First-principles data

| compound | symmetry | case | method | remark | result |
|---|---|---|---|---|---|
| α-quartz O<sub>2</sub>Si | P3<sub>2</sub>21 | As-H pair (As<sub>Si</sub>–H<sub>i</sub>), charge -1, spin 1/2, about C1 symmetry, nucleus: O with 1 Si at 1.58 Å and 1 As at 1.92 Å, 1.92 Å from the atom with the most spin | r2SCAN on HSE06 geometries | this charge is never the stable one; in a test radical the isotropic part was over 25% off the all-electron value | isotropic ¹⁷O hyperfine constant A<sub>iso</sub> -21.6 MHz; ¹⁷O axial hyperfine parameter b with A∥ = a + 2b -15.2 MHz |
| monoclinic HfO2 | P21/c | P on O's site, charge +2, spin 1/2, on the O site with 3 Hf at a mean 2.08 Å, about C1 symmetry, nucleus: O with 4 Hf at 2.12 to 2.28 Å, 2.77 Å from the atom with the most spin | PBEsol on HSE06 geometries | this charge is never the stable one | isotropic ¹⁷O hyperfine constant A<sub>iso</sub> -14.1 MHz; ¹⁷O axial hyperfine parameter b with A∥ = a + 2b -5.61 MHz; ¹⁷O quadrupole coupling constant 0.65 MHz; Voronoi atomic spin population ρ 0.043 electrons |